Simulation summary

Formula  Symmetry  Case  Functional  Remark  Result
B1 MgO  -  Hg_Mg, charge +1, spin 1/2, about D4h symmetry, nucleus: Hg with 6 O at 2.17 to 2.29 Å, part of the defect and with the most spin  PBEsol on HSE06 geometries  the isotropic part lacks core polarization  isotropic ¹⁹⁹Hg hyperfine coupling a -680 MHz; anisotropic ¹⁹⁹Hg hyperfine constant b (A∥ = a + 2b) -135 MHz
GaN(0001), with H on three in four of the top Ga atoms  -  recoil ejection of H from the surface, 1.05 nm² slab at 0 K, outermost H launched along the outward normal, 1 bond to substrate Ga  r2SCAN molecular dynamics  not checked against measurements  estimated outward kinetic energy of the ejected H atom after a recoil of 3.63 eV 0.09 eV; estimated outward kinetic energy of the ejected H atom after a recoil of 5.232 eV 1.70 eV
anatase TiO2  I41/amd, tetragonal  Ni_Ti, charge +1, spin 1/2, about Cs symmetry, nucleus: O with 3 Ti at 1.92 to 2.00 Å, 2.74 Å from the atom with the most spin, mean of 2 alike  HSE06  a lower, rearranged state exists  principal component of A(¹⁷O) with the smallest absolute value -1.84 MHz; principal component of A(¹⁷O) with the second-largest magnitude -1.98 MHz; ¹⁷O A-tensor eigenvalue of largest magnitude -18.0 MHz; core-polarization contribution to the ¹⁷O isotropic hyperfine coupling constant 4.35 MHz
bare Ti(0001) slab  -  O atom (in CH3O; bonded to C, and to 3 Ti of the surface) of reacted MeOH (split into CH3O (on Ti) and H (on Ti)), at a coverage of 0.84/nm²  RPBE ΔSCF on r2SCAN+rVV10 geometries  not checked against measurements; other products may be lower  core-level O 1s binding-energy shift (relative to O bonded to H and C in gaseous MeOH, after adding the adsorbate-free surface's work function) -2.40 eV
single Ga atom on Se-deficient freestanding monolayer 1T-PtSe2, with a closest pair of Se atoms removed from the top and bottom surfaces  -  -  HSE06+rVV10 on r2SCAN+rVV10 geometries  the same calculation in r2SCAN+rVV10 missed its lab check; may not be converged  adsorption energy at the most stable site, relative to the isolated atom (positive = bound) 4.34 eV; ETS (through-sheet penetration, free atom = 0) -3.32 eV; ΔE at the most stable site, relative to an adatom on the defect-free sheet -2.62 eV; energy relative to an adatom on the pristine sheet at the transition state for passing through -1.59 eV
Ge3≡Ge• dangling bond near the HfO2/Ge(001) interface  -  0.7 Å into the Ge from interface 2, the lower (001) face of Ge against HfO2, total charge 0, reaction: among the atoms of Ge• + HCl, a step that breaks Ge-Ge, Hf-O and O-H and forms Ge-H and Hf-Cl  r2SCAN  one path at one site in one model; the start was held apart, and is no minimum; not checked against measurements  ΔEIS vs. DB⁰ + HCl(g) -1.43 eV
Si(111), with one H on each top Si atom, after adsorbing 1.7 HCl per nm²  -  1.15 nm² cell  RPBE//r2SCAN+rVV10  a rebuilt layer, which a real surface needn't reach; r2SCAN+rVV10 missed its lab check on level shifts  vacuum level offset between the modified and unmodified surfaces (modified minus unmodified), referenced to the bulk-like region of the slab 0.27 eV
interfacial N dangling bond backed by three Ga, with F added, in Si3N4 on the polar faces of GaN  -  d = 1.1 Å into GaN, interface 2: N-polar GaN(000-1)/Si3N4  HSE06  one site in one model; the site was built around H, so may be tight; a lower structure may be missing; the passivant doesn't stay bonded at the defect; the defect moves or rebonds away from this site; not checked against measurements  energy gained by moving F from an interstitial site 4.9 Å into GaN to the bound site, EF at the conduction-band edge of GaN 1.51 eV
otherwise Cl-covered Si(001)-2×1  -  reaction I* + H* → HI(g) (recombinative desorption) at the two atoms of one dimer (Ge-I and Ge-H), 2.36 nm² cell  r2SCAN+rVV10  -  change in outward electric dipole moment per cell on forming the activated complex from the unreacted surface 0.33 e Å; Hirshfeld (stockholder) charge of the reacting I atom in the transition structure 0.20 e; Hirshfeld (stockholder) charge of the reacting H atom in the transition structure 0.04 e; reaction-induced change in the cell's outward surface dipole, with any gaseous byproduct removed, relative to the surface before the step 0.02 e Å
GaMe3 adsorbed on hydroxylated monoclinic ZrO2(001), with 7.5 bridging OH per nm²  -  molecular adsorption, coverage 0.93 nm⁻²  HSE06-D3//r2SCAN+rVV10  not checked against measurements  adsorption energy (negative if bound) -1.21 eV
w-AlN  -  Ga_Al–Hf_Al complex, charge 0, spin 1/2, about C1 symmetry, nucleus: N with 4 Al at 1.87 to 1.90 Å, 3.56 Å from the atom with the most spin  r2SCAN on HSE06 geometries  -  atomic spin population (Voronoi partitioning) 0.052 electrons
MnCl2(10-14)  -  reaction Mn* + 2 Cl* + 2 THF(g) → Mn vacancy + MnCl2(THF)2(g) at a top Mn atom (originally bonded to 5 Cl), 1.58 nm² cell  rev-vdW-DF2//r2SCAN+rVV10  not checked against measurements  total reaction energy per atom removed 0.63 eV
bare W(110) slab  -  surface W atom (bonded to 10 W, and to N and Sn of the adsorbate; 0.2 Å above the adsorbate-free surface's top heavy atom; one of 2 alike) beside intact adsorbed Sn(NMe2)4, at a coverage of 0.88/nm²  RPBE ΔSCF on r2SCAN+rVV10 geometries  its lab check passed, but had no case like this; at best metastable, as a reacted form is lower  W 4f7/2 binding energy (referenced to the Fermi level, calibrated to one measured line) 31.34 eV; W 4f7/2 relative binding energy (substrate line set to zero) -0.05 eV
α-cristobalite SiO2(101) slab bearing 4.9 single silanols (≡Si-OH) per square nanometer of surface  -  band of the torsion of OH2 bonded to La (mixed with the torsion of OH bonded to Si; one mode per cell) at the reacting site before the step La-O-H* + HfCl4 → La-O-HfCl3* + HCl (earlier: LaCp3 binds at O-H and loses Cp as CpH, then H2O replaces the grafted group's Cp with OH, releasing CpH (twice)), computational cell 1.6 nm² in area  r2SCAN+rVV10  not checked against measurements; other bonds also changed, which the equation doesn't show; less sure, as it couples to atoms that were held  absolute IR intensity A per cell (E-field perpendicular to the surface) 3.0 km/mol
alpha-AlF3(11-20)  -  reaction Al(C2H5)* + F* + C2H6(g) → Al(C2H5)2* + HF(g) at a top Al atom (originally bonded to 5 F), periodic surface cell, 1.39 nm² in area  rev-vdW-DF2//r2SCAN+rVV10  not checked against measurements; a state may be metastable  reaction energy of the ligand's uptake 3.28 eV
Sr-substituted polar orthorhombic HfO2 with Sr on 6.25% of cation sites and 3.12% of the O sites vacant to compensate it  -  -2% biaxially strained (001) film, disorder represented by a single Hf30Sr2O62 SQS, concerted polarization flip via Pbcm as the oxygens pass between cations from one side of their plane to the other  HSE06 on r2SCAN+rVV10 geometries  -  calculated Eg (at the transition state) 4.91 eV
O-vacancy defect near the Al-doped HfO2/SiO2/Si(001) interfaces  -  0.8 Å into the amorphous SiO2 from interface 2, the first interface of SiO2 with HfO2, total charge 0, reaction: Si-Si + HF → Si-F + H-Si  r2SCAN+rVV10 + transition-state theory with a kT/h prefactor  one path at one site in one model; may include a change elsewhere in the stack; not checked against measurements  log10(k_forward [s⁻¹]), ZPE included, at 125 °C 3.5; log10(k_forward [s⁻¹]), ZPE included, at 400 °C 7.6; log10(k_reverse [s⁻¹]) at 125 °C, incl. ZPE -15.7; log10(k_reverse [s⁻¹]) at 400 °C, incl. ZPE -3.8
HfZrO4  Pc, monoclinic  Sc_Hf, polar orthorhombic phase, Hf and Zr in alternate (001) planes, charge 0, spin 1/2, about C1 symmetry, nucleus: O with 1 Sc at 2.16 Å, 1 Hf at 2.25 Å and 1 Zr at 2.27 Å, with the most spin  HSE06  a lower, rearranged state exists  isotropic part of the ¹⁷O hyperfine tensor -46.9 MHz; anisotropic part b of the ¹⁷O hyperfine interaction (A∥ = a_iso + 2b) -123 MHz; CQ(¹⁷O) -14.0 MHz; η 0.05; atomic spin population (Voronoi partitioning) 0.821 electrons; Ns↑ − Ns↓ in the atom's PAW sphere 0.012 electrons
rs-AlN with 8.33 cation% Be and 8.33 cation% Ti  -  fully relaxed Al40Be4Ti4N48 supercell, one special quasi-random structure  PBEsol  not checked against measurements  a-axis lattice parameter 4.052 Å
bare TiN(100) surface  -  C atom (in C12H29N3Ta; bonded to 3 H and C; one of 7 alike) of the adsorbed product of the step Ta(NtBu)(NEt2)3 → Ta(NtBu)(NEt2)2* + NEt2*, at a coverage of 0.86/nm²  r2SCAN ΔSCF on r2SCAN+rVV10 geometries  not checked against measurements; the product may have lower forms  initial-state part of the C 1s shift (relative to C bonded to 3 H and C in gaseous Ta(NtBu)(NEt2)3, C-C 1.53 Å, after adding the adsorbate-free surface's work function) 0.72 eV
amorphous mixed oxide of indium, gallium and zinc in the atomic proportions 5:1:6  -  O atom (neighbours Zn at 1.91 Å (which has 3 O), Ga at 2.00 Å (5 O), In at 2.20 Å (7 O), In at 2.55 Å (5 O); 2.71 Å from the defect) at an O vacancy with one H 2.5 Å away (charge -1; as H on metal; the missing O was bonded to 3 In; the metals nearest to the vacant site are In at 1.9 Å, In at 2.2 Å, In at 2.4 Å, In at 2.5 Å and Ga at 3.6 Å)  HSE06 on r2SCAN geometries  such values missed their lab check; a learned potential made the glass; it may ionize in a larger cell; metals trap two of the electrons, and in HSE06 such forms are almost never as stable as charge +1; includes a lasting rearrangement of the glass  ¹⁷O quadrupolar coupling constant C_Q -2.13 MHz; quadrupole asymmetry parameter η 0.37
monoclinic HfO2  P21/c, monoclinic  W_Hf–O_i complex, charge -1, spin 1/2, about C1 symmetry, nucleus: Hf with 7 O at 2.03 to 2.32 Å, 3.4 Å from the atom with the most spin, mean of 2 alike  HSE06  -  atomic spin population (Voronoi partitioning) 0.002 electrons; d-orbital spin population in the atom's PAW sphere 0.001 electrons
α-Al2O3  R-3c, rhombohedral  Ca_Al–Y_Al complex, charge -1, atom: Ca with 6 O at 2.06 to 2.34 Å, part of the defect  r2SCAN  -  ground-state q_Bader(Ca) 1.49 e
Ru  Fm-3m  in shear on (111) along [-1-12], other stresses relaxed  PBEsol  past the first instability in r2SCAN  Cauchy shear stress at 10.5% shear strain 18.2 GPa; Cauchy shear stress at 14% shear strain 24.0 GPa; Cauchy shear stress at 17.5% shear strain 28.9 GPa; Cauchy shear stress at 21% shear strain 32.5 GPa; Cauchy shear stress at 24.5% shear strain 33.9 GPa; Cauchy shear stress at 26.2% shear strain 33.6 GPa